{"formula": "Cs3Pb2Cl4F3", "sg": "Imm2, orthorhombic", "xc": "r2SCAN+rVV10", "ΔE_f [eV/atom]": -2.27}
{"formula": "La2Am", "sg": "R-3m", "xc": "r2SCAN", "mean Bader charge on lanthanum atoms [e]": 0.07, "mean Bader charge on americium atoms [e]": -0.14}
{"formula": "LaAuIn", "sg": "Pnma, orthorhombic", "xc": "r2SCAN", "average Bader volume of La [Å³]": 23.5, "average Bader volume of Au [Å³]": 29.6, "average Bader volume of In [Å³]": 23.9}
{"formula": "C3HClS3", "sg": "P21/c, monoclinic", "xc": "r2SCAN+rVV10", "bulk modulus B_0 [GPa]": 12}
{"formula": "Ti8C3P2N3", "sg": "P-3m1", "xc": "r2SCAN", "mean Bader charge on titanium atoms [e]": 1.72, "mean Bader charge on carbon atoms [e]": -1.86, "mean Bader charge on phosphorus atoms [e]": -1.31, "mean Bader charge on nitrogen atoms [e]": -1.84}
{"formula": "Ca5Pt2Bi", "sg": "I4/mcm, tetragonal", "xc": "r2SCAN", "Re ε_r at 633 nm wavelength": 3.7, "absorptive part ε_2 of the complex permittivity for 633 nm light": 10}
{"formula": "Sr3La2UAs6", "sg": "C2/m", "xc": "r2SCAN+rVV10", "4s orbital population per As atom (occupied states)": 1.6, "occupied As 4s band centre relative to the VBM [eV]": -9.28, "4p orbital population per As atom (occupied states)": 4.1, "occupied As 4p band centre relative to the VBM [eV]": -1.26}
{"formula": "HfZr3In2C2", "sg": "P3m1, trigonal", "xc": "r2SCAN", "average interband ε₂ between 800 and 2500 nm": 21}
{"formula": "Ba2Au3Zn6", "sg": "P-62m, hexagonal", "xc": "r2SCAN", "average Bader volume of Ba [Å³]": 25.6, "average Bader volume of Au [Å³]": 28.1, "average Bader volume of Zn [Å³]": 18.1}
{"formula": "CsSrVI6", "sg": "C2, monoclinic", "xc": "r2SCAN+U+rVV10", "m_e* [m0]": 8.50}
{"formula": "B2 RuAl", "sg": "Pm-3m", "xc": "r2SCAN", "Re ε_r at 633 nm wavelength": -4.4, "absorptive part ε_2 of the complex permittivity for 633 nm light": 2.6}
{"formula": "CoNiPd", "sg": "C2/m, monoclinic", "xc": "r2SCAN", "cobalt site moment [Bohr magnetons]": 2.12, "nickel site moment [Bohr magnetons]": 0.85, "palladium site moment [Bohr magnetons]": 0.28}
{"formula": "CsRbGa2As2O7", "sg": "Imm2", "xc": "r2SCAN", "single-crystal elastic constant C11 [GPa]": 130, "single-crystal elastic constant C12 [GPa]": 33.0, "single-crystal elastic constant C13 [GPa]": 40.1, "single-crystal elastic constant C22 [GPa]": 57.9, "single-crystal elastic constant C23 [GPa]": 41.0, "single-crystal elastic constant C33 [GPa]": 64.0}
{"formula": "CsInP2S7", "sg": "C2, monoclinic", "xc": "r2SCAN+rVV10", "V/N [Å³/atom]": 26.0}
{"formula": "La3Mg2Pt3", "sg": "P63/mcm, hexagonal", "xc": "r2SCAN", "average Bader volume of La [Å³]": 24.5, "average Bader volume of Mg [Å³]": 7.3, "average Bader volume of Pt [Å³]": 34.3}
{"formula": "TiCo4Ga", "sg": "F-43m", "xc": "r2SCAN", "V/N [Å³/atom]": 12.3}